At the r²SCAN level, a Sc substitutional on Fe (next to 8 Fe) in D03 Fe₃Ga (1 in 24) shows a D(E) averaged from about 0.4 eV below to about 0.4 eV above E_F of 0.755 states/eV per atom, a spin polarization P close to the Fermi level of -55.24 %, a M_tot per cell of 57.8 Bohr magnetons and a maximum local spin moment of 2.793 Bohr magnetons.
According to HLE17, a neutral Zn monovacancy in Sc₄ZnS₂ (scandium zinc sulfide) in Cmcm, no. 63 (28-atom cell) has a D(E) averaged from about 0.4 eV below to about 0.4 eV above E_F of 0.903 states/eV per atom.
According to WC, neutral antisite Zr on the Sn sublattice (site 1 of 4) in ZrMn₆AlSn₅ intermetallic in P6̄m2, no. 187 (39-atom cell) has a D(E) averaged from about 0.4 eV below to about 0.4 eV above E_F of 0.658 states/eV per atom, a spin polarization P close to the Fermi level of -6.70 % and a maximum local spin moment of 2.323 Bohr magnetons.
According to GGA-PBEsol, a thin film exposing the (100) face of EuZnSbF (about 8 Å thick, with P for the outermost Sb) has an electron affinity χ of 2.3 eV.
At the PBEsol+DMFT level, InCrO₂ (indium chromium oxide) in R3̄m, no. 166 shows a largest long-lived d-shell local moment in the paramagnetic state of 2.923 Bohr magnetons and a largest instantaneous d-shell moment m_inst of 3.067 Bohr magnetons.
According to r2SCAN+D3(BJ)-ATM, a neutral Zn-on-La antisite (12-fold site) in La3ScZn4 in P4/mmm (32-atom cell, from the pure elements) (remark: doubtful) has a defect formation enthalpy ΔH_f of 0.3 eV.
According to GGA-PBEsol, ZrPt₇Ge₂ (zirconium platinum germanide) in I4/mmm, no. 139 has a ΔH_f of -0.7 eV per atom.
According to GGA-PBEsol, a neutral Ge monovacancy in SrAg₄Ge₂ (strontium silver germanide) in P2/m, no. 10 (28-atom cell, from the pure elements) has a defect formation enthalpy ΔH_f of 1.2 eV.
According to HSE, the (010) surface of BaSrCdAs2 in Cmc21 (8.7 Å film) has a valence band maximum below the vacuum level of 2.9 eV.
According to BEEF-vdW, a neutral Ga monovacancy in CuZn₂GaSe₄ (copper zinc gallium selenide) in R3m, no. 160 (32-atom cell) has a D(E) averaged from about 0.4 eV below to about 0.4 eV above E_F of 0.304 states/eV per atom.
At the HSE level, the (100) surface of Rh₂In₂Sn intermetallic in P4/mbm, no. 127 (3.5 Å film) (remark: doubtful: it includes the strain energy of another functional's geometry) shows a surface energy σ of 1.3 J/m^2.
At the r²SCAN level, Ga substituting for Si in Y5Si3 in P63/mcm (1 in 12) shows a D(E) averaged from about 0.4 eV below to about 0.4 eV above E_F of 0.566 states/eV per atom.